{"formula": "O-precovered Ru(0001) (0.25 ML, hcp sites, 2×2)", "case": "surface Ru atom (bonded to 9 Ru, and to I of the adsorbate; 1.2 Å below the adsorbate-free surface's top heavy atom; one of 2 alike) beside intact adsorbed TiI4, coverage 0.99 per nm²", "xc": "RPBE ΔSCF on r²SCAN+rVV10 geometries", "remark": "its lab check passed, but had no case like this; partly dissociated, with a bond stretched by over 18%; at best metastable, as a reacted form is lower; a bond of the surface opens", "Ru 3d5/2 core-level binding energy relative to EF (calibrated against one experimental peak) [eV]": 279.59, "XPS chemical shift of Ru 3d5/2 from the substrate component [eV]": -0.40}